Calculations on ZnPo (F-43m) with r2SCAN+rVV10 yield a NN Zn–Po separation of 2.72 Å. Calculations on Be<sub>2</sub>PuNaH<sub>8</sub> (P-3, trigonal) with r2SCAN yield an enthalpy of formation of -0.3 eV atom⁻¹. With r2SCAN, we obtain for Al<sub>12</sub>IrMg<sub>16</sub> (Cm, monoclinic) an enthalpy of formation of -0.1 eV atom⁻¹. Calculations on elpasolite HoNaCs<sub>2</sub>Cl<sub>6</sub> with r2SCAN+rVV10 yield a highest Cl NQR frequency of 3.20 MHz. With r2SCAN+rVV10, we obtain for SnHgAg<sub>2</sub>Te<sub>2</sub>S<sub>2</sub> (C2, monoclinic) an electron DOS effective mass of 0.077 m_0, a conduction band effective density of states N<sub>c</sub> at 300 K of 5.3e+17 cm^-3, an energy separation to the next conduction band of 1.94 eV, an effective mass of holes of 0.73 m_0, a valence-band density-of-states effective mass of 1.4 m_0 and a VB effective density of states at 300 K of 4e+19 cm^-3. Calculations on Ba7La (Fm-3m) with r2SCAN yield an enthalpy of formation of 0.1 eV atom⁻¹. With r2SCAN, we obtain for Mo<sub>3</sub>W<sub>2</sub>Ta<sub>3</sub> (Immm, orthorhombic) an elastic tensor component C<sub>44</sub> of 145 GPa, an elastic tensor component C<sub>55</sub> of 101 GPa and an elastic tensor component C<sub>66</sub> of 89.3 GPa. With r2SCAN shifted to the HSE06 gap + SOC, we obtain for Pb<sub>3</sub>CsCl<sub>7</sub> (C2/m, monoclinic) a direct optical absorption onset E<sub>onset</sub> at 1 μm⁻¹ of 3.59 eV, a calculated onset energy in excess of the band gap E<sub>g</sub> of 0.12 eV, a direct optical absorption onset E<sub>onset</sub> at 10 μm⁻¹ of 3.72 eV, a direct-transition absorption coefficient α(589 nm) of 0.00 per μm and a η<sub>max</sub> of an ideal 0.5 μm thick solar cell (direct transitions only) of 0.9 %.